{"compound": "(112̄0)-oriented Sn₂GeSe₃ surface", "space_group": "P3m1", "system": "d_slab = 8.2 Å", "method": "WC", "calculated smallest valence-to-conduction band gap at the same k-point [eV]": 1.077}
{"compound": "(100)-oriented ZnAlNO surface", "space_group": "Pca2₁", "system": "d_slab = 5.5 Å", "method": "DFT (PBEsol)", "calculated smallest valence-to-conduction band gap at the same k-point [eV]": 2.136}
{"compound": "CuAsO2", "space_group": "P-1", "method": "HSE06+D3(BJ)", "calculated smallest valence-to-conduction band gap at the same k-point [eV]": 2.595, "reciprocal of the direction-averaged inverse hole effective mass [m_0]": 0.990}
{"compound": "Ga4N3As", "space_group": "Cm", "system": "(010) surface, 5.0 Å film", "method": "r2SCAN meta-GGA", "calculated smallest valence-to-conduction band gap at the same k-point [eV]": 1.216}